First-principles data

r²SCAN run on GaSb (gallium antimonide) (space group F4̄3m), (111)[112̄] shear with a fixed superimposed hydrostatic pressure of 8 GPa, other stresses relaxed to their hydrostatic values, stress and strain in excess of the hydrostatic preload finished: lowest phonon frequency at 17.5% shear strain (small-supercell wavevectors, translational modes excluded, negative if imaginary) = 1.03 THz
harmonic transition-state theory on rev-vdW-DF2 run on reaction WOF4* + Si* → WOF3* + SiF* on Si-terminated tetragonal WSi2(112) precovered with 12.9 O per nm², 1.24 nm² of surface per periodic cell (remark: this method missed its lab check on clean surfaces' barriers; the surface itself rearranges; it may split as it lands; the layer rearranges into a higher form than its reference, and a lower one may exist; the barrier may be too high, as the path starts above the reactants' lowest state; may include a further rebuilding of the surface) finished: log10 of the forward rate coefficient in s⁻¹ per surface site at 200 °C, for unit coverages of the reactants = -15.4, log10 of the forward rate coefficient in s⁻¹ per surface site at 300 °C, for unit coverages of the reactants = -10.4, log10 of the forward rate coefficient in s⁻¹ per surface site at 400 °C, for unit coverages of the reactants = -7.0
RPBE ΔSCF on r²SCAN+rVV10 geometries run on clean (111) surface of rhodium, surface Rh atom (bonded to 9 Rh, and to O of the adsorbate; level with the adsorbate-free surface's top heavy atom; one of 3 alike) beside the adsorbed product of the step H2O → OH* + H* (H2O dissociates at a bond to H), θ = 1.01 nm⁻² (remark: the product may have lower forms) finished: Rh 3d5/2 binding energy (referenced to the Fermi level, calibrated to one measured line) = 306.92 eV, ΔBE(Rh 3d5/2) vs. the substrate peak = -0.30 eV
r²SCAN run on polar Pca2₁ HfO₂ with cation-site fractions of 12.5% Al and 6.25% Mo, stress-free, single Hf₂₆Al₄Mo₂O₆₄ special quasirandom structure, collective polarization reversal through the Pbcm intermediate with oxygen crossing the cation planes (remark: not checked against measurements) finished: ΔE_sw (switching barrier) = 193.4 meV per formula unit, energy of the polarization-reversed state with respect to the starting state, for a fixed dopant arrangement = 5.3 meV per formula unit, spontaneous polarization P_s (half the switched charge along c) = 85.1 μC cm⁻²
ωB97M-V//ωB97X-D3(BJ) run on gas-phase ion-pair formation e⁻ + PH2(NMe2) → PH2⁻ + NMe2⁺ (rearranged) + e⁻ (remark: not checked against measurements) finished: thermochemical reaction threshold ΔE(0 K) = 7.36 eV
r²SCAN on HSE06 geometries run on hafnon (hafnium orthosilicate), N(O)–N(O) complex, charge -1, spin 1/2, about C1 symmetry, nucleus: O with 1 Si at 1.63 Å and 2 Hf at 2.12 to 2.25 Å, 2.81 Å from the atom with the most spin (remark: this charge is never the stable one) finished: site spin magnetisation (Voronoi-cell integration) = 0.017 electrons
HSE06 run on La,Cl-codoped polar orthorhombic ZrO₂ (Pca2₁) with La on 6.25% of cation sites and Cl on 3.12% of anion sites, at zero stress, single quasirandom Zr₃₀La₂O₆₂Cl₂ supercell without domain walls, tensor axes: 1 long axis, 3 along P (P = 0 in fluorite) (remark: not checked against measurements) finished: piezoelectric tensor component d33 = -3.0 pm/V, piezoelectric tensor component d31 = -5.8 pm/V, piezoelectric tensor component d32 = -2.4 pm/V, piezoelectric tensor component d15 = -4.9 pm/V, piezoelectric tensor component d24 = 7.1 pm/V, effective thin-film piezoelectric constant d33,f, clamped in plane, along c = -5.11 pm/V
r²SCAN run on boron incorporated interstitially at the coincidence phase boundary between (110)-oriented tetragonal MoSi₂ and Si-terminated, (111)-oriented cubic (3C) SiC, one impurity atom per 0.71 nm², near-coincidence match of 4:9 surface cells, in-plane rotation 0.1°, misfit accommodated by straining SiC -2% and -2.3% (remark: not checked against measurements; an idealized interface, with no sites tried inside the SiC; a lower, rearranged form isn't counted) finished: free surface segregation energy, bulk MoSi₂ interstitial site → MoSi₂ fracture surface (negative when surface-bound) = -1.31 eV